Simulation summary

crystal & symmetry & method & result \\
\hline
SrPdAg2In & Imm2, orthorhombic & r²SCAN & resistivity times mean free path along worst axis 16.8 ×10⁻¹⁶ Ω m² \\
Ac2MnScO6 & P4/mmm, tetragonal & r2SCAN+U & absorption of a small sphere in water (400 to 700 nm) 1.1 μm²/μm³; absorption of a small sphere in water (700 to 1350 nm) 9.2 μm²/μm³ \\
SrCo3(CO3)4 & R3, rhombohedral & r2SCAN+U & volume 11 Å³/atom \\
Cu3MoCl9 & Cc & r2SCAN+rVV10 & mean Bader charge (Cu) 0.86 e; mean Bader charge (Mo) 1.97 e; mean Bader charge (Cl) -0.51 e \\
BaPdIn2Sn & I4mm & r²SCAN & elastic constant (C11) 90.7 GPa; elastic constant (C12) 27.2 GPa; elastic constant (C13) 47.8 GPa; elastic constant (C33) 87.2 GPa; elastic constant (C44) 26.0 GPa; elastic constant (C66) 26.5 GPa \\
Tl2NpI4Br2 & C2/m, monoclinic & r2SCAN+rVV10 & distance to the next valence band of its spin 0.00 eV \\
K2RaNb2O7 & I4/mmm, tetragonal & r²SCAN & formation energy -2.8 eV/atom \\
LaCr3Ti4O12 & Im-3, cubic & r2SCAN+U & electrons per atom (filled shells, Ti 3d) 1.9; band centre from the Fermi level (filled shells, Ti 3d) -5.78 eV; electrons per atom (filled shells, O 2p) 5.0; band centre from the Fermi level (filled shells, O 2p) -5.50 eV \\
LaCuAgIn & F-43m, cubic & r²SCAN & electrons per atom (filled shells, La 5d) 2.6; band centre from the Fermi level (filled shells, La 5d) -2.11 eV; electrons per atom (filled shells, La 4f) 0.1; band centre from the Fermi level (filled shells, La 4f) -2.03 eV; electrons per atom (filled shells, Cu 3d) 9.7; band centre from the Fermi level (filled shells, Cu 3d) -2.61 eV \\
Sr3Zn2Sn7 & Cmmm, orthorhombic & r²SCAN & density 6.06 g/cm³ \\
Pd5Zn & R32 & r²SCAN & volume 15 Å³/atom \\
Ti3C2 & C2/m & r²SCAN & formation energy -0.9 eV/atom \\
Mn3Rh2Se8 & C2/m, monoclinic & HSE & calculated least direct gap 0.63 eV \\
Fe2AlSi & P4/mmm, tetragonal & r²SCAN & absorption of a small sphere in water (400 to 700 nm) 14 μm²/μm³; absorption of a small sphere in water (700 to 1350 nm) 9.3 μm²/μm³ \\
Zr4AuGa & P4/mcc, tetragonal & r²SCAN & volume 21 Å³/atom \\
KNaPuBr6 & P-31c, trigonal & r2SCAN+U & band centre from the valence band top (filled shells, Br 4p) -1.07 eV \\
MnSc2HfS6 & R3, rhombohedral & r²SCAN & bulk modulus 84 GPa \\
Ba2Ag3Al & Fmmm & r²SCAN & nearest neighbours (Ag–Al) 2.63 Å; nearest neighbours (Ba–Ag) 3.56 Å \\
CsRb3K2Bi2 & P3m1 & r2SCAN+rVV10 & mean electron effective mass 0.14 m_e \\
La2Sc2CBi2 & I4/mmm, tetragonal & r2SCAN+rVV10 & magnetisation 0.076 T; spin polarisation at Fermi level 5 % \\
CaLaON & Pbcm & r²SCAN & mean Bader basin volume (Ca) 13.4 Å³; mean Bader basin volume (La) 21.9 Å³; mean Bader basin volume (O) 19.3 Å³; mean Bader basin volume (N) 20.8 Å³ \\
La6Ag2ON & P21/c & r2SCAN+rVV10 & resistivity times mean free path along worst axis 34.0 ×10⁻¹⁶ Ω m² \\
TaRuP & P-62m, hexagonal & HSE & calculated band gap 0.0 eV \\
FeAu4 & I4/mmm & r²SCAN & volume 17 Å³/atom \\
CrMn2Fe5 & I4/mmm & r²SCAN & nearest neighbours (Cr–Fe) 2.52 Å; nearest neighbours (Fe–Fe) 2.52 Å; nearest neighbours (Mn–Fe) 2.52 Å \\
HfCrZn11 & C2/m & r²SCAN & mean Bader basin volume (Hf) 16.9 Å³; mean Bader basin volume (Cr) 12.4 Å³; mean Bader basin volume (Zn) 14.7 Å³ \\
PdPtAl & Pnma, orthorhombic & r²SCAN & states at the Fermi level per eV per atom of its element (Pd 4d) 0.24; states at the Fermi level per eV per atom of its element (Pt 5d) 0.27; states at the Fermi level per eV per atom of its element (Al 3p) 0.27 \\
Na2Cu2ThSe4 & C2/m, monoclinic & r2SCAN + spin-orbit coupling & valence spin splitting 0.00 meV; valence spin splitting coefficient α 0.00 eV Å; conduction spin splitting 0.00 meV; conduction spin splitting coefficient α 0.00 eV Å \\
Mn2TeSe3 & P-3m1 & r2SCAN+rVV10 & states at the Fermi level per eV per atom of its element (Mn 3d) 0.22; states at the Fermi level per eV per atom of its element (Te 5s) 0.014; states at the Fermi level per eV per atom of its element (Te 5p) 0.52; states at the Fermi level per eV per atom of its element (Se 4p) 0.36 \\
U2Pt2In & P4/mbm & r²SCAN & volume 23 Å³/atom \\
Zn3Co2Fe12O24 & Imm2, orthorhombic & r2SCAN+U & hole mass (along a) 4.3 m_e; hole mass (along c) 4.6 m_e; hole mass (along b) 19 m_e \\
Cs2EuP2O7 & C2/c, monoclinic & r²SCAN & energy above hull 0.0 meV/atom; cohesive energy 5.21 eV/atom; density 4.72 g/cm³ \\